formula, space group, case, functional, theoretical VBM–CBM gap [eV]
LaYNi2Ge4, Amm2, "(110) surface, 5.9 Å film", PBEsol, 0.00
HfSeTe, C2/m, "nanosheet, 3 layers thick", r2SCAN+D3(BJ), 0.16
HfZr₂Ag, P4/mmm, "(110) surface, 4.4 Å slab", HSE06, 0.00
Sn3Te2S4, -, sheet, r2SCAN, 1.08
Zr8N2O3, C2/m, "(110) surface, 5.5 Å film", PBEsol, 0.00
BaMgGa₃, I-4m2, "(100) surface, 13.5 Å slab", HISS, 0.00
Nb₂Pt₃, Immm, -, r2SCAN, 0.00
Sc₆Sn₂Si, P-62m, "(10-10) surface, 6.6 Å slab", HSE06, 0.00
K₄InBr₅, I4/m, "(001) surface, 6.5 Å slab", HSE06, 4.58
RuAsSe, P2₁/c, "(010) surface, 9.1 Å slab", PBEsol, 0.00
Pb₂TeO₅, C2/m, -, HSE06, 2.73
ordered CdS₀.₇₅Se₀.₂₅, Pmn2₁, "(010) surface, 14.4 Å slab", HSE06, 2.15